Calculations on gaseous Mn(MeCp)(CO)3 (name: tricarbonyl(methylcyclopentadienyl)manganese) with binary-encounter-Bethe (BEB) theory on G0W0 levels//ωB97X-D3(BJ) (remark: not checked against measurements) yield a σ_ion (total, electron impact, 50 eV) of 24.7 Å², a σ_ion (total, electron impact, 70 eV) of 27.0 Å², a σ_ion (total, electron impact, 100 eV) of 27.1 Å², a σ_ion (total, electron impact, 200 eV) of 22.7 Å², a σ_ion (total, electron impact, 500 eV) of 13.9 Å² and a σ_ion (total, electron impact, 1000 eV) of 8.60 Å². With r²SCAN+rVV10, we obtain for the band of the Si-C stretch of CH3 bonded to Mg and Si (mixed with the symmetric Si-C stretch of CH3 bonded to Si; one mode per cell) at the reacting site after the step SiMe3(NMe2) → SiMe3* + NMe2* on bare (100) surface of MgO (cell area 1.4 nm²) (remark: the product may have lower forms) an avg. bond length (stretching bonds) of 1.908 Å, a longitudinal interatomic force constant (Cartesian IFC) of the bond of 11.6 eV/Å² and a relative weight of the specified vibration in the band of 56 %. Calculations on the third transition state in the aqueous cleavage of the Ge-Ge bond of GeH2(GeH3)-GeH3 (a cluster model of germanium) by F⁻ (4 further explicit waters, etchant at 1 mol/L, direct path with no adduct; at this point: H transfer) with ωB97M-V/SMD//B3LYP-D4 yield an IAO atomic charge at the Ge centre of 0.69 e and an IAO charge on the leaving Ge of -0.10 e. Calculations on the water-solvated [Sn(H₂PO₄)₂(OH)₂(H₂O)₂] complex (octahedral, singlet, ligand bound by 2 phosphoryl O, protonated at phosphoryl O ×4; ligand, in any protonation state: phosphate) with B3LYP-D4/C-PCM with no outer waters yield a distance from the most positive H to its bonded O atom of 0.975 Å, a ZPE correction of 404.6 kJ/mol and a number of atoms directly bonded to the tin atom of 6. With RPBE ΔSCF on r²SCAN+rVV10 geometries, we obtain for a Si atom (bonded to 2 C and 2 Cl) of intact adsorbed SiMe2Cl2 on adsorbate-free Rh (111) facet (coverage 1.01 × 10¹⁴ cm⁻²) (remark: its lab check passed, but had no case like this; at best metastable, as a reacted form is lower) a Si 2p3/2 binding energy (referenced to the Fermi level, calibrated to one measured line) of 102.09 eV. With r2SCAN, we obtain for one impact of a neutral 50 eV Ar atom on GaN(0001) with three Cl for every four top Ga atoms (θ = 0°, impact point 0.1 Å from the topmost atom, Cl, trajectory 0.13 Å from Cl sitting 2.1 Å above the top and 0.40 Å from top-level Ga, T = 0 K, at the instant of maximum force on the projectile) (remark: not checked against measurements; one trajectory, not a mean) a potential energy referenced to the undisturbed surface and a distant projectile of 26.23 eV. With transition-state theory with Eckart tunneling on PW6B95-D3(BJ)//ωB97X-D3(BJ), we obtain for the gas-phase insertion SiH2I2 + SiF2 → SiH2ISiF2I (remark: the same calculation in ωB97M-V missed its lab check on rates; may be far slower at low pressure) a log₁₀ of the second-order rate constant (cm³ molecule⁻¹ s⁻¹) in the infinite-pressure limit at 100 °C of -20.6, a log₁₀ of the second-order rate constant (cm³ molecule⁻¹ s⁻¹) in the infinite-pressure limit at 200 °C of -19.3, a log₁₀ of the second-order rate constant (cm³ molecule⁻¹ s⁻¹) in the infinite-pressure limit at 300 °C of -18.4 and a log₁₀ of the second-order rate constant (cm³ molecule⁻¹ s⁻¹) in the infinite-pressure limit at 400 °C of -17.8. Calculations on interstitial O near the orthorhombic Hf₀.₅Zr₀.₅O₂(100)/amorphous Al₂O₃ interface (0.6 Å into the orthorhombic Hf0.5Zr0.5O2 from interface 1, bonded to 1 Al + 1 Hf + 1 O + 1 Zr at charge +2, bonded to 1 Al + 1 Hf + 1 Zr at charge -2) with TASK (remark: one site in one model; the defect moves or rebonds away from this site; the same calculation in HSE06 missed its lab check) yield an effective Hubbard correlation energy U of the defect at charge +1 of 0.03 eV, an effective Hubbard correlation energy U of the defect at charge 0 of 0.83 eV and an effective Hubbard correlation energy U of the defect at charge -1 of -0.06 eV.